Computed values

HSE06 predicts that a neutral Au-site vacancy (V<sub>Au</sub>) in Ni<sub>4</sub>AuAl<sub>3</sub> (space group P4/mmm) (32-atom supercell, elemental reference states) (remark: doubtful: it includes the strain energy of another functional's geometry) has an E<sub>f</sub> of 1.77 eV.